Within RPBE//r2SCAN+rVV10, the reaction Hf* + 4 F* + 2 Hacac(g) → Hf vacancy + HfF2(acac)2(g) + 2 HF(g) at a top Hf atom (originally bonded to 6 F) on HfF4(-111) surface (1.78 nm² cell) (remark: r2SCAN+rVV10 missed its lab check on which materials etch) is found to have a total reaction energy per atom removed of 1.34 eV.
Within HSE06-D3(BJ)//r2SCAN+rVV10, the reaction Zr* + 4 F* + 2 Hacnac(g) → Zr vacancy + ZrF2(acnac)2(g) + 2 HF(g) (acnac = 4-iminopent-2-en-2-olate) at a top Zr atom (originally bonded to 6 F; already out on the surface, 6.4 Å from its lattice site) on fluorinated monoclinic ZrO2(-111), with 18.0 F per nm² (in a rebuilt form of the surface, 1.33 nm² cell) (remark: r2SCAN+rVV10 missed its lab check on which materials etch; the surface has many rebuilt forms, and lower ones may exist; the surface is metastable, as it has a lower form) is found to have a total reaction energy per atom removed of 2.36 eV.
The reaction Ga* + 3 F* + Si(CH3)3(OCH3)(g) → GaF2(OCH3)(g) + SiF(CH3)3(g) at the added Ga atom (originally bonded to 6 F) on GaF3(01-12) slab with one more GaF3 unit (2.01 nm² cell) was studied in rev-vdW-DF2//r2SCAN+rVV10 (remark: r2SCAN+rVV10 missed its lab check on which materials etch), where its total reaction energy per atom removed equals 1.83 eV.
The reaction Al* + 3 F* + Hhfac(g) → Al vacancy + AlF2(hfac)(g) + HF(g) at a top Al atom (originally bonded to 6 F) on six-coordinate site of α-AlF3(01-12) (1.92 nm² cell) was studied in ωB97M-V//r2SCAN+rVV10 (remark: r2SCAN+rVV10 missed its lab check on which materials etch), where its total reaction energy per atom removed equals 4.59 eV.
The reaction Mg* + 2 F* + 2 C2H6(g) → Mg vacancy + Mg(C2H5)2(g) + 2 HF(g) at a top Mg atom (originally bonded to 5 F) on MgF2(110) (1.58 nm² cell) was studied in rev-vdW-DF2//r2SCAN+rVV10 (remark: r2SCAN+rVV10 missed its lab check on which materials etch), where its total reaction energy per atom removed equals 9.86 eV.
Within rev-vdW-DF2//r2SCAN+rVV10, the etch reaction SnF4(s) + H2O(g) → SnF3(OH)(g) + HF(g) of SnF4 in its bulk form in I4/mmm (remark: only r2SCAN+rVV10 has a lab check's verdict) is found to have a total reaction energy per atom removed of 1.66 eV.
Within r2SCAN+rVV10, the reaction Zr* + 4 F* + 4 Hacac(g) → Zr vacancy + Zr(acac)4(g) + 4 HF(g) at a top Zr atom (originally bonded to 6 F) on ZrF4 in the amorphous phase (1.39 nm² cell) (remark: this method missed its lab check on which materials etch; one site of one small amorphous model) is found to have a total reaction energy per atom removed of 3.04 eV.
The reaction La* + 3 Cl* + H2(g) → La vacancy + LaHCl2(g) + HCl(g) at a top La atom (originally bonded to 8 Cl) on LaCl3(10-10) surface (1.96 nm² cell) was studied in rev-vdW-DF2//r2SCAN+rVV10 (remark: r2SCAN+rVV10 missed its lab check on which materials etch), where its total reaction energy per atom removed equals 6.93 eV.
Within HSE06-D3(BJ)//r2SCAN+rVV10, the etch reaction ScF3(s) + 3 CH3SH(g) → Sc(SCH3)3(g) + 3 HF(g) of ScF3 in its bulk form in Pm-3m (remark: only r2SCAN+rVV10 has a lab check's verdict) is found to have a total reaction energy per atom removed of 6.29 eV.
The reaction Cd* + 2 F* + 2 HCl(g) → Cd vacancy + CdCl2(g) + 2 HF(g) at a top Cd atom (originally bonded to 7 F) on CdF2(111) surface (1.50 nm² cell) was studied in ωB97M-V//r2SCAN+rVV10 (remark: r2SCAN+rVV10 missed its lab check on which materials etch), where its total reaction energy per atom removed equals 2.99 eV.